Calculated properties

crystal	case	theory	result
AlN	substitutional carbon impurity at the nitrogen site	DFT-r2SCAN	metastable (+3/+2) CTL above the VBM -0.67 eV
InP	hydrogen–selenium defect pair (H_i–Se_P)	DFT-HSE06	metastable (+2/+1) CTL above the VBM 1.20 eV; metastable (+2/+1) CTL below the CBM 0.15 eV; metastable (+1/0) CTL above the VBM 0.45 eV; metastable donor ionization energy (+1/0) 0.90 eV